Relaxed structures from a DFT study of Ta on W's site at the 1/2⟨111⟩ edge dislocation in W (Im-3m)

They can include metastable forms and reference structures, such as a clean host or a free molecule. Learned potentials proposed many of the starting structures, and made any amorphous part.

The defect in the dipole's cell (TaW608), relaxed in PBEsol with the first 429 atoms held:
609
Lattice="39.8148 0 0 0.4843 31.2347 -2.5757 0 0 7.7272" pbc="T T T"
W 19.298 15.622 -1.289
W 0.711 15.689 -1.291
W 3.355 15.82 -1.294
W 16.659 15.759 -1.286
W 6.01 15.929 -1.294
W 14.012 15.882 -1.284
W 8.679 15.984 -1.291
W 11.351 15.967 -1.287
W 0.592 20.234 -1.29
W 3.272 20.339 -1.292
W 16.762 20.297 -1.286
W 5.967 20.417 -1.292
W 11.377 20.444 -1.288
W 14.076 20.389 -1.286
W 8.672 20.455 -1.29
W 0.388 24.712 -1.285
W 3.152 24.807 -1.289
W 16.925 24.777 -1.291
W 5.909 24.88 -1.291
W 8.663 24.918 -1.29
W 11.415 24.911 -1.289
W 14.168 24.861 -1.289
W 40.011 29.091 -1.287
W 3.028 29.21 -1.289
W 17.08 29.177 -1.29
W 5.849 29.31 -1.29
W 14.257 29.289 -1.29
W 8.653 29.368 -1.291
W 11.45 29.361 -1.29
W 5.374 9.097 -0.057
W 7.901 9.272 -0.063
W 0.574 0.068 -0.001
W 17.627 0.074 -0.002
W 3.426 0.197 -0.001
W 14.772 0.211 -0.003
W 6.273 0.311 -0.003
W 11.928 0.324 0
W 9.102 0.365 -0.002
W 26.237 4.12 -0.001
W 29.012 4.095 0
W 31.789 4.123 0.001
W 23.455 4.192 0
W 34.573 4.195 0
W 20.657 4.295 0.002
W 37.372 4.295 -0.003
W 0.37 4.408 -0.006
W 17.84 4.415 0.005
W 3.21 4.536 -0.01
W 14.991 4.553 0.006
W 6.105 4.687 -0.01
W 12.079 4.715 -0.001
W 9.093 4.819 0
W 23.569 8.638 -0.002
W 26.292 8.576 -0.002
W 29.019 8.553 -0.001
W 31.748 8.574 0.001
W 34.474 8.634 0.002
W 20.855 8.729 0.001
W 37.193 8.722 -0.002
W 18.154 8.838 0.008
W 39.901 8.827 -0.008
W 2.76 8.949 -0.023
W 15.489 8.968 0.026
W 10.375 9.293 0.041
W 29.024 13.022 -0.001
W 31.713 13.048 0.002
W 23.664 13.137 -0.005
W 26.338 13.055 -0.004
W 34.39 13.124 0.003
W 37.052 13.234 0.002
W 21.007 13.252 -0.003
W 18.364 13.384 -0.001
W 39.701 13.363 0
W 2.523 13.502 -0.004
W 15.731 13.528 0.002
W 5.157 13.643 -0.005
W 7.801 13.742 -0.004
W 13.098 13.666 0.002
W 10.452 13.753 0
W 18.472 17.949 0.001
W 39.592 17.923 -0.003
W 2.43 18.047 -0.005
W 5.097 18.148 -0.005
W 15.82 18.071 0.002
W 7.779 18.21 -0.003
W 10.468 18.217 0
W 13.151 18.166 0.002
W 39.41 22.452 0.003
W 2.308 22.552 -0.002
W 5.031 22.632 -0.004
W 15.933 22.578 -0.001
W 7.758 22.681 -0.003
W 10.486 22.687 -0.001
W 13.212 22.651 0
W 39.164 26.873 0.003
W 2.158 26.983 0
W 16.072 27.02 -0.002
W 4.952 27.076 -0.002
W 7.733 27.134 -0.003
W 10.508 27.145 -0.002
W 13.285 27.104 -0.001
W 38.972 31.217 -0.001
W 12.895 9.13 0.063
W 7.845 6.914 1.249
W 36.509 2.071 1.286
W 19.623 2.152 1.289
W 39.346 2.193 1.285
W 2.385 2.325 1.284
W 16.77 2.29 1.288
W 13.895 2.44 1.286
W 5.261 2.468 1.286
W 8.141 2.579 1.282
W 11.014 2.568 1.288
W 28.098 6.325 1.287
W 30.85 6.332 1.288
W 22.591 6.436 1.289
W 25.346 6.362 1.287
W 33.605 6.383 1.288
W 19.829 6.534 1.292
W 36.365 6.465 1.286
W 17.058 6.646 1.3
W 39.13 6.564 1.281
W 2.091 6.674 1.271
W 4.908 6.789 1.259
W 14.248 6.765 1.31
W 11.331 6.902 1.325
W 25.418 10.831 1.284
W 28.12 10.79 1.286
W 30.826 10.796 1.288
W 33.528 10.847 1.29
W 22.728 10.913 1.284
W 36.219 10.936 1.29
W 20.054 11.022 1.287
W 38.894 11.047 1.287
W 17.401 11.149 1.293
W 1.731 11.175 1.279
W 4.355 11.326 1.27
W 14.775 11.3 1.302
W 6.958 11.479 1.267
W 9.565 11.543 1.288
W 12.173 11.461 1.306
W 36.124 15.464 1.291
W 20.178 15.576 1.285
W 38.766 15.598 1.287
W 1.592 15.734 1.284
W 17.539 15.714 1.289
W 14.896 15.844 1.292
W 4.239 15.86 1.281
W 12.24 15.945 1.29
W 6.899 15.955 1.283
W 9.57 15.986 1.287
W 38.631 20.154 1.289
W 1.483 20.271 1.284
W 17.653 20.261 1.288
W 4.169 20.369 1.283
W 6.868 20.435 1.285
W 12.278 20.431 1.289
W 14.973 20.361 1.29
W 9.574 20.457 1.287
W 1.309 24.746 1.289
W 4.072 24.835 1.286
W 15.086 24.836 1.286
W 6.828 24.898 1.285
W 9.58 24.921 1.286
W 12.332 24.899 1.287
W 1.141 29.131 1.288
W 18.025 29.135 1.285
W 3.97 29.246 1.286
W 6.786 29.336 1.285
W 12.383 29.343 1.285
W 15.196 29.255 1.286
W 9.586 29.374 1.285
W 3.644 8.994 2.544
W 6.228 9.16 2.504
W 8.746 9.3 2.54
W 18.579 0.028 2.575
W 1.525 0.112 2.575
W 4.377 0.238 2.574
W 15.724 0.166 2.573
W 7.218 0.338 2.571
W 12.874 0.291 2.574
W 10.042 0.362 2.574
W 27.163 4.106 2.575
W 29.937 4.099 2.576
W 32.716 4.143 2.576
W 24.384 4.164 2.575
W 35.505 4.226 2.575
W 21.591 4.258 2.577
W 38.308 4.331 2.572
W 1.313 4.449 2.568
W 18.781 4.373 2.579
W 15.946 4.505 2.583
W 4.167 4.583 2.566
W 7.089 4.737 2.574
W 13.058 4.661 2.581
W 10.076 4.81 2.566
W 24.476 8.614 2.573
W 27.2 8.563 2.574
W 29.928 8.555 2.576
W 32.656 8.59 2.577
W 21.758 8.696 2.575
W 35.381 8.661 2.577
W 19.052 8.8 2.581
W 38.098 8.755 2.572
W 0.982 8.865 2.564
W 16.375 8.921 2.593
W 13.754 9.07 2.625
W 11.222 9.255 2.642
W 27.232 13.038 2.573
W 29.921 13.024 2.576
W 24.554 13.105 2.571
W 32.607 13.068 2.578
W 21.891 13.211 2.572
W 35.28 13.158 2.579
W 19.244 13.339 2.574
W 37.936 13.276 2.577
W 0.766 13.408 2.574
W 16.608 13.479 2.577
W 3.401 13.55 2.571
W 13.976 13.623 2.578
W 6.037 13.683 2.571
W 11.336 13.732 2.577
W 8.685 13.758 2.573
W 37.831 17.834 2.575
W 19.353 17.905 2.576
W 0.66 17.966 2.572
W 16.705 18.033 2.577
W 3.317 18.084 2.57
W 14.043 18.138 2.578
W 5.99 18.174 2.571
W 8.675 18.219 2.573
W 11.364 18.205 2.576
W 0.498 22.487 2.577
W 16.838 22.548 2.574
W 3.215 22.581 2.572
W 14.12 22.63 2.576
W 5.939 22.653 2.572
W 8.667 22.688 2.573
W 11.395 22.68 2.575
W 40.102 26.911 2.577
W 3.09 27.016 2.574
W 17.005 26.986 2.572
W 5.88 27.1 2.573
W 8.658 27.144 2.573
W 11.433 27.137 2.574
W 14.212 27.08 2.574
W 37.07 31.13 2.574
W 3.022 6.712 3.841
W 5.87 6.835 3.829
W 5.223 11.382 3.842
W 7.826 11.514 3.846
W 34.625 1.996 3.863
W 20.57 2.109 3.864
W 37.454 2.111 3.861
W 0.48 2.236 3.86
W 17.724 2.243 3.864
W 3.342 2.372 3.86
W 14.856 2.39 3.862
W 6.223 2.512 3.862
W 11.973 2.532 3.86
W 9.099 2.584 3.859
W 26.263 6.345 3.862
W 29.015 6.322 3.863
W 31.768 6.345 3.864
W 23.51 6.408 3.863
W 34.524 6.407 3.863
W 20.75 6.499 3.866
W 37.286 6.497 3.86
W 0.238 6.599 3.854
W 17.984 6.607 3.872
W 15.193 6.724 3.884
W 8.96 6.919 3.85
W 12.319 6.864 3.899
W 26.318 10.813 3.861
W 29.022 10.786 3.862
W 31.728 10.808 3.864
W 23.624 10.882 3.859
W 34.427 10.874 3.866
W 20.943 10.983 3.861
W 37.113 10.971 3.865
W 18.283 11.105 3.866
W 39.78 11.088 3.86
W 2.609 11.222 3.852
W 15.648 11.246 3.874
W 13.041 11.413 3.883
W 10.437 11.53 3.874
W 21.058 15.53 3.86
W 37.005 15.508 3.865
W 39.646 15.643 3.862
W 18.419 15.668 3.863
W 2.473 15.778 3.858
W 15.778 15.802 3.867
W 5.124 15.897 3.857
W 13.127 15.916 3.867
W 7.788 15.974 3.86
W 10.46 15.981 3.864
W 39.518 20.195 3.863
W 2.377 20.306 3.859
W 15.868 20.331 3.865
W 5.068 20.395 3.859
W 7.77 20.447 3.861
W 13.178 20.412 3.865
W 10.476 20.453 3.863
W 2.231 24.778 3.863
W 16.005 24.808 3.861
W 4.99 24.859 3.861
W 7.746 24.911 3.861
W 10.498 24.919 3.862
W 13.25 24.882 3.862
W 39.063 29.049 3.864
W 2.086 29.171 3.863
W 16.137 29.217 3.861
W 4.91 29.28 3.861
W 13.319 29.319 3.861
W 7.72 29.356 3.861
W 10.518 29.371 3.861
W 16.676 0.12 5.149
W 5.325 0.277 5.149
W 13.822 0.253 5.149
W 8.161 0.356 5.148
W 36.438 4.259 5.149
W 39.246 4.369 5.146
W 2.259 4.491 5.142
W 5.133 4.634 5.141
W 11.078 4.768 5.137
W 25.384 8.593 5.149
W 39.001 8.79 5.146
W 1.873 8.905 5.135
W 4.513 9.043 5.108
W 7.064 9.223 5.073
W 28.128 13.027 5.149
W 25.445 13.078 5.147
W 22.777 13.173 5.147
W 20.125 13.295 5.148
W 1.645 13.455 5.149
W 4.278 13.598 5.146
W 6.918 13.717 5.147
W 38.711 17.879 5.149
W 1.544 18.008 5.147
W 4.206 18.118 5.146
W 6.884 18.195 5.147
W 4.122 22.608 5.147
W 6.848 22.669 5.148
W 6.806 27.119 5.148
W 9.583 27.148 5.149
W 15.141 27.052 5.149
W 39.438 0.025 5.15
W 2.475 0.155 5.151
W 10.984 0.347 5.151
W 25.311 4.14 5.151
W 28.088 4.098 5.151
W 30.863 4.108 5.152
W 22.524 4.224 5.152
W 33.644 4.167 5.151
W 19.72 4.334 5.154
W 16.896 4.459 5.158
W 14.028 4.606 5.156
W 8.095 4.783 5.159
W 28.11 8.556 5.15
W 30.838 8.562 5.152
W 33.565 8.611 5.153
W 22.663 8.666 5.15
W 36.287 8.69 5.151
W 19.952 8.763 5.154
W 17.263 8.878 5.163
W 14.616 9.017 5.187
W 12.057 9.2 5.225
W 9.556 9.3 5.156
W 30.817 13.033 5.152
W 33.499 13.094 5.154
W 36.167 13.195 5.154
W 38.819 13.319 5.152
W 17.486 13.431 5.151
W 14.854 13.577 5.154
W 12.218 13.703 5.154
W 9.568 13.762 5.15
W 17.589 17.992 5.153
W 14.932 18.106 5.154
W 9.572 18.221 5.15
W 12.259 18.189 5.153
W 1.403 22.52 5.151
W 15.027 22.606 5.151
W 9.577 22.69 5.15
W 12.304 22.668 5.151
W 1.223 26.947 5.152
W 4.022 27.047 5.15
W 12.358 27.123 5.15
W 38.021 31.173 5.15
W 35.567 2.032 6.438
W 21.515 2.067 6.44
W 18.675 2.197 6.44
W 38.399 2.151 6.436
W 1.431 2.28 6.436
W 15.814 2.339 6.439
W 4.301 2.42 6.437
W 12.933 2.49 6.436
W 7.182 2.55 6.436
W 10.057 2.582 6.439
W 27.181 6.332 6.438
W 29.933 6.325 6.439
W 24.428 6.383 6.439
W 32.686 6.362 6.44
W 35.444 6.435 6.438
W 21.671 6.467 6.441
W 38.208 6.53 6.435
W 1.163 6.636 6.426
W 18.907 6.569 6.446
W 3.961 6.749 6.413
W 6.849 6.882 6.393
W 27.219 10.799 6.437
W 29.924 10.788 6.439
W 32.629 10.825 6.441
W 21.835 10.947 6.436
W 24.52 10.855 6.435
W 35.324 10.903 6.442
W 38.005 11.008 6.439
W 0.849 11.131 6.433
W 19.167 11.063 6.44
W 16.523 11.196 6.447
W 3.483 11.273 6.424
W 6.089 11.435 6.417
W 8.694 11.537 6.429
W 35.241 15.422 6.443
W 37.886 15.553 6.44
W 16.128 6.685 6.456
W 13.293 6.811 6.466
W 10.273 6.922 6.451
W 13.906 11.357 6.457
W 11.304 11.501 6.455
W 27.282 19.725 -1.303
W 29.9 19.699 -1.277
W 32.501 19.816 -1.266
W 24.683 19.88 -1.308
W 22.069 20.046 -1.298
W 35.109 19.973 -1.274
W 37.745 20.111 -1.284
W 19.427 20.181 -1.29
Ta 28.432 24.296 -1.296
W 25.297 24.427 -1.319
W 34.643 24.495 -1.262
W 22.47 24.558 -1.306
W 37.435 24.605 -1.277
W 19.688 24.675 -1.296
W 28.545 28.666 -1.288
W 31.425 28.703 -1.284
W 25.665 28.751 -1.289
W 34.303 28.829 -1.286
W 22.785 28.902 -1.29
W 19.921 29.047 -1.291
W 37.168 28.964 -1.285
W 31.774 24.373 -1.245
W 26.523 22.034 -0.073
W 26.376 17.533 -0.003
W 29.027 17.476 0
W 31.679 17.527 0.003
W 34.317 17.648 0.004
W 23.739 17.663 -0.005
W 21.109 17.811 -0.002
W 36.95 17.788 0.001
W 29.011 21.905 0.017
W 23.971 22.222 -0.037
W 34.073 22.204 0.04
W 36.72 22.337 0.014
W 21.33 22.366 -0.014
W 18.644 22.481 -0.004
W 27.528 26.486 0.02
W 30.527 26.47 -0.003
W 24.572 26.633 -0.006
W 33.48 26.619 0.012
W 21.702 26.784 -0.008
W 36.342 26.753 0.009
W 18.876 26.911 -0.004
W 27.613 30.895 -0.001
W 30.438 30.889 0.002
W 24.776 30.988 0
W 33.274 30.971 0
W 21.921 31.122 0
W 36.122 31.09 -0.001
W 31.511 22.035 0.076
W 26.283 24.377 1.249
W 25.277 1.924 1.288
W 28.077 1.872 1.288
W 30.876 1.889 1.288
W 22.459 2.026 1.288
W 33.686 1.964 1.288
W 25.468 15.324 1.282
W 28.136 15.259 1.285
W 30.809 15.269 1.29
W 33.473 15.347 1.293
W 22.817 15.44 1.282
W 28.154 19.701 1.28
W 30.768 19.727 1.307
W 25.548 19.822 1.267
W 33.367 19.869 1.308
W 22.943 19.994 1.275
W 35.985 20.022 1.298
W 20.311 20.138 1.283
W 29.726 24.316 1.332
W 32.743 24.417 1.322
W 23.403 24.518 1.268
W 35.579 24.531 1.308
W 20.612 24.637 1.277
W 38.358 24.642 1.296
W 17.846 24.745 1.284
W 26.628 28.705 1.287
W 29.506 28.661 1.294
W 32.382 28.739 1.289
W 23.743 28.852 1.286
W 35.261 28.876 1.291
W 20.873 29 1.285
W 38.117 29.007 1.29
W 27.362 21.975 2.509
W 24.834 22.167 2.525
W 27.258 17.504 2.574
W 29.912 17.481 2.577
W 24.616 17.614 2.571
W 32.559 17.562 2.58
W 35.195 17.695 2.579
W 21.986 17.763 2.573
W 29.838 21.939 2.623
W 32.355 22.095 2.643
W 22.217 22.321 2.557
W 34.948 22.251 2.604
W 19.543 22.444 2.569
W 37.612 22.376 2.586
W 28.534 26.428 2.58
W 31.531 26.52 2.58
W 25.541 26.578 2.57
W 22.653 26.738 2.567
W 34.439 26.666 2.586
W 37.286 26.794 2.583
W 19.815 26.87 2.57
W 28.555 30.88 2.576
W 31.381 30.911 2.577
W 25.723 30.952 2.575
W 34.222 31.008 2.575
W 22.873 31.076 2.576
W 20.016 31.216 2.575
W 26.413 19.77 3.843
W 23.815 19.94 3.848
W 27.275 24.33 3.811
W 24.348 24.477 3.838
W 26.212 1.9 3.864
W 29.009 1.871 3.864
W 31.81 1.909 3.864
W 23.399 1.989 3.864
W 26.356 15.295 3.859
W 29.027 15.254 3.863
W 31.699 15.288 3.867
W 23.699 15.397 3.857
W 34.358 15.384 3.868
W 29.026 19.692 3.864
W 31.634 19.768 3.885
W 34.237 19.921 3.88
W 21.191 20.093 3.856
W 36.864 20.068 3.87
W 18.541 20.222 3.863
W 30.773 24.341 3.909
W 33.7 24.457 3.891
W 21.538 24.597 3.85
W 36.509 24.568 3.879
W 18.767 24.711 3.857
W 39.281 24.677 3.869
W 27.584 28.676 3.86
W 30.463 28.669 3.869
W 24.705 28.799 3.862
W 33.344 28.784 3.866
W 36.215 28.92 3.866
W 21.826 28.953 3.861
W 18.973 29.091 3.861
W 28.142 17.483 5.15
W 25.494 17.57 5.147
W 22.862 17.713 5.147
W 28.208 21.909 5.104
W 25.696 22.111 5.089
W 23.103 22.273 5.123
W 20.439 22.406 5.142
W 17.741 22.515 5.148
W 29.533 26.459 5.136
W 23.606 26.69 5.142
W 20.757 26.828 5.145
W 17.939 26.949 5.148
W 26.669 30.917 5.15
W 30.795 17.501 5.154
W 33.438 17.603 5.155
W 36.072 17.741 5.154
W 20.231 17.859 5.151
W 30.68 21.982 5.221
W 33.213 22.152 5.204
W 35.832 22.295 5.172
W 38.509 22.414 5.158
W 26.53 26.515 5.152
W 32.508 26.567 5.162
W 35.394 26.71 5.162
W 38.227 26.834 5.156
W 29.496 30.88 5.153
W 32.326 30.936 5.153
W 23.825 31.031 5.152
W 35.172 31.048 5.151
W 20.969 31.169 5.152
W 27.145 1.883 6.44
W 29.943 1.877 6.44
W 32.748 1.935 6.44
W 24.339 1.954 6.439
W 27.245 15.273 6.436
W 29.918 15.257 6.441
W 32.586 15.315 6.444
W 24.582 15.359 6.433
W 21.936 15.484 6.435
